DFT results

[r2SCAN] tetragonal ZrHfPt (space group P4/nmm, no. 129), lattice fixed to that of ZrTiPt (remark: without LO-TO splitting): ω_max(Γ) = 254 cm-1
[r2SCAN] B19′ NiTi, -2% uniaxial strain parallel to [100] (remark: without LO-TO splitting): ω_max(Γ) = 256 cm-1
[MEAM (force field)] orthorhombic Ti₃Co (space group Immm, no. 71), under +1.5% shear between [100] and [001] (remark: doubtful: it relaxed to a cell whose proportions differ from the given one's by over 8%; without LO-TO splitting): ω_max(Γ) = 320 cm-1
[r2SCAN] tetragonal ordered In₀.₂Al₀.₈Sb (space group I-4m2, no. 119) (remark: without LO-TO splitting): ω_max(Γ) = 335 cm-1
[optB88-vdW] orthorhombic HSF (space group P2₁2₁2₁, no. 19) (remark: doubtful: it relaxed to a cell whose proportions differ from the given one's by over 8%; without LO-TO splitting): ω_max(Γ) = 2436 cm-1
[PBEsol] Na3InP2 (space group Ibam) (remark: without LO-TO splitting): ω_max(Γ) = 286 cm-1
[PET-OMat-S (machine-learned potential)] tetragonal ZnTl₂SiSe₄ (space group I-42m, no. 121) (remark: without LO-TO splitting): ω_max(Γ) = 396 cm-1
[PBEsol] tetragonal K₂MnCl₄Br₂ (space group I4/mmm, no. 139), +2.4% isotropic strain within the (001) plane (remark: without LO-TO splitting): ω_max(Γ) = 342 cm-1
[MACE-MPA-0 (machine-learned potential)] Cu5Ag (space group F-43m) (remark: without LO-TO splitting): ω_max(Γ) = 339 cm-1
[r2SCAN] Sr3Ga4 (space group Immm) (remark: without LO-TO splitting): ω_max(Γ) = 201 cm-1
[PBEsol] CaYAg2Ge2 (space group P-3m1) (remark: without LO-TO splitting): ω_max(Γ) = 204 cm-1
[PET-MAD-S 1.6+D3(BJ) (machine-learned potential)] monoclinic Cd₂Hg₃STe₄ (space group Cm, no. 8), -0.8% uniaxial strain parallel to [010] (remark: without LO-TO splitting): ω_max(Γ) = 254 cm-1